With HSE, we obtain for N on O's site near the interface of amorphous HfO2 on amorphous InGa3Zn2O8 (0.6 Å into the amorphous InGa3Zn2O8 from interface 1) (remark: one site in one model; a metastable level; the glass itself may hold the carrier; includes a wider rearrangement of the stack; this method missed its lab check) a Fermi level above the amorphous InGa3Zn2O8 VBM at which charge states +4 and +3 have equal formation energy of 2.03 eV.